Calculated properties

With DFT (PBEsol), we obtain for O₈PbSiSn₂ (space group Imm2, no. 44) a density of 7.229 g/cm^3, an avg. NN distance rNN of 1.911 Å, a unit-cell edge length a of 6.645 Å, a unit-cell parameter b of 6.654 Å, a c-axis length of 6.241 Å and an average distance from the Pb site to its 6 nearest neighbors of 2.141 Å.
Calculations on Ir2RhCu (space group I-4m2) with SevenNet-0 (machine-learned potential) yield a second-order elastic constant C44 of 90.28 GPa, a Poisson's ratio νH in the Hill approximation of 0.405, a polycrystalline P-wave velocity of 4.592 km s⁻¹, a polycrystalline transverse sound velocity of 1.836 km s⁻¹ and a Debye temperature from elastic constants of 258.2 K.
Calculations on RbNCO (space group R3m) with vdW-DF2 yield an enthalpy of formation of -1.20 eV atom⁻¹.
Calculations on MoS₃SeTi (space group Cm, no. 8) with HSE03 yield a calculated band-gap energy of 0.00 eV.
With DFT (r2SCAN), we obtain for BrClO₄Pb₂Sb₂ (space group Amm2, no. 38) a reciprocal of the direction-averaged inverse hole effective mass of 2.014 m_e, a maximum phonon frequency at Γ (simulation cell) of 569.8 cm-1 and a ΔE_mix vs. Cmcm PbSbO₂Br and Cmcm PbSbO₂Cl of 2.720 meV/atom.
Calculations on CdAt3 (space group C2) with DD-PBE0 yield a calculated minimum direct band gap of 2.522 eV.
Calculations on Rh₉Ta₂Zr (space group P-3m1, no. 164) (uniaxially strained by -1% along [11-20]) with DFT (r2SCAN) yield a wavenumber of the lowest-lying optical phonon at the Brillouin zone centre (negative if imaginary) of 97.41 cm-1.
Calculations on NbNiTa (space group Fmmm, no. 69) with DFT (PBEsol) (remark: without LO-TO splitting) yield an ω_max(Γ) of 333 cm-1.
Calculations on AsB₂P (space group P-4m2, no. 115) ([100]–[001] shear strain: +1.5%) with DFT (r2SCAN) yield an energy difference ΔE with respect to the unstrained lattice of 1.555 meV/atom and a shear stress τ of 2.629 GPa.
Calculations on Cr₂MnZr (space group F-43m, no. 216) with BEEF-vdW (remark: without LO-TO splitting) yield an ω_max(Γ) of 265 cm-1.
Calculations on Al₃As₃BSb (space group Amm2, no. 38) with DFT (LDA) yield an enthalpy of formation of -0.19 eV atom⁻¹.
Calculations on InN₇Sc₆ (space group I4/mmm, no. 139) with DFT (PBEsol) yield an enthalpy of formation of -1.73 eV atom⁻¹.
With LAK, we obtain for AlPSeZn (space group R3m, no. 160) (remark: doubtful: it includes the strain energy of another functional's geometry) an enthalpy of formation of -0.81 eV atom⁻¹.
With PBEsol on HSE06 bands + spin-orbit coupling, we obtain for GeSi₂ (space group I4₁/amd, no. 141) ((001)-plane biaxial strain: +1.6%) a one-third of the trace of the electron mobility tensor at 300 K of 1363 cm² V⁻¹ s⁻¹, a mean electron mobility in the plane of strain at 300 K of 1983 cm² V⁻¹ s⁻¹, an out-of-plane electron mobility at 300 K under in-plane strain of 123.3 cm² V⁻¹ s⁻¹, an orientation-averaged mobility of holes at 300 K of 6227 cm² V⁻¹ s⁻¹, a hole mobility at 300 K averaged over directions in the strained plane of 5656 cm² V⁻¹ s⁻¹ and a hole mobility perpendicular to the strained plane at 300 K of 7369 cm² V⁻¹ s⁻¹.
Calculations on MnNb₁₀Re (space group I4/mmm, no. 139) with hybrid DFT (HSE06) yield a mean atomic volume of 16.9 Å³/atom.
With WC, we obtain for AuZn₅ (space group P-62m, no. 189) (under 10 GPa pressure) a wavenumber of the lowest-lying optical phonon at the Brillouin zone centre (negative if imaginary) of 120.9 cm-1.
Calculations on HgMg₃S₃Se (space group R3m, no. 160) with DFT (r2SCAN) yield a mean atomic volume of 24.4 Å³/atom.
With SCAN+rVV10, we obtain for Al₃InS₆ (space group Cm, no. 8) ((001)-plane biaxial strain: +1%) an energy difference ΔE with respect to the unstrained lattice of 1.132 meV/atom and a mean biaxial stress (tension positive) of 0.797 GPa.
Calculations on Pb₂Se₄SnZn (space group R-3m, no. 166) (keeping the Pb₂CdSnSe₄ lattice) with hybrid DFT (HSE06) yield an avg. NN distance rNN of 2.964 Å and an average distance from the Zn site to its 6 nearest neighbors of 2.818 Å.
Calculations on CIrRh₂Y (space group P4/mmm, no. 123) with DFT (r2SCAN) yield a density of 11.46 g/cm^3, an avg. NN distance rNN of 2.242 Å, a unit-cell edge length a of 4.220 Å, a c-axis length of 4.060 Å and an average distance from the Ir site to its 2 nearest neighbors of 2.030 Å.
With DFT (PBEsol), we obtain for LuMgZn (space group P-62m, no. 189) a density of 7.049 g/cm^3, an avg. NN distance rNN of 2.828 Å, a unit-cell edge length a of 7.257 Å, a c-axis length of 4.101 Å and an average distance from the Lu site to its 15 nearest neighbors of 3.323 Å.
With DFT (PBEsol), we obtain for Ru4CoNi5 (space group P2/m) a total magnetic moment per atom of 0.40 μB per atom.
With hybrid DFT (HSE06), we obtain for Hg₂MgSe₂Te (space group Imm2, no. 44) a calculated minimum direct band gap of 0.840 eV.
Calculations on HfO₄Zr (space group P2₁/m, no. 11) (keeping the HfTiO₄ lattice) with DFT (PBEsol) yield an avg. NN distance rNN of 1.964 Å and an average distance from the Zr site to its 5 nearest neighbors of 2.021 Å.